Computed values

The etch step *RuO + *O → RuO2(g) (the Ru is an adatom, and takes O from the terrace) on Ru(0001) whose terrace holds 1.0 O atoms per nm² (surface unit cell of 1.01 nm²) was studied in r2SCAN+rVV10 (remark: not checked against measurements; a structure isn't fully relaxed), where its reaction energy (to the adsorbed products, before desorption) equals 0.46 eV and its reaction energy (to the adsorbed product in its lowest form found) equals 0.28 eV.
the reaction Mo(CH3)I3* → MoI3* + CH3* on Mo(110) was studied in RPBE//rev-vdW-DF2 (remark: this method puts whole depositions too far uphill; a bond is so stretched that an adsorbate may be little more than its pieces), where its reaction energy (each species adsorbed separately) equals -0.55 eV.